Calculated properties

Formula & Space group & Theory & Remark & Result \\
\hline
ordered Ca3In0.5Ga0.5O & No. 225 & DFT (LDA) & doubtful: the cell and its end members may not have kept one structure & excess enthalpy over a mechanical mixture of Pm-3m Ca3InO and Pm-3m Ca3GaO 1.829 meV atom⁻¹ \\
Na4BrCl3 & Amm2 & DFT (PBEsol) & - & direction-averaged optical dielectric constant 2.127; static refractive index n(0) averaged over directions 1.458 \\